Task: estimate the DFT-r2SCAN result for Bi on the Ge site in hexagonal LaRh6Ge3As (P-6m2, hexagonal) (1 in 9).
Answer: substitution energy 1.81 eV

Task: estimate the r2SCAN+SOC result for C on the P site in tetragonal GaB4P4Sb (I-4, tetragonal) (1 in 16) (remark: doubtful: it includes the strain energy of another functional's geometry).
Answer: substitution energy 2.38 eV

Task: estimate the DFT-PBEsol result for Ba on the K site in monoclinic ordered Cs0.5K0.5O (C2/c, monoclinic) (1 in 8).
Answer: substitution energy -0.43 eV

Task: estimate the PET-OMAD-S (machine-learned potential) result for As on the Se site (site 3 of 5) in monoclinic ordered GeS0.125Se0.875 (Pm, monoclinic) (1 in 14) (remark: doubtful: it includes the strain energy of another functional's geometry).
Answer: substitution energy 0.79 eV